Within HSE06 (relaxed in HSE06), H at an interstitial site in amorphous In-Al-Zn oxide (In:Al:Zn = 3:1:2 at. ratio) (per-site values, averaged) (remark: a learned potential made the glass; probably too shallow; leaves out levels buried in the valence band, so may be too shallow) is found to have a filled Kohn-Sham level of H relative to the conduction band minimum (charge -1) of -1.97 eV.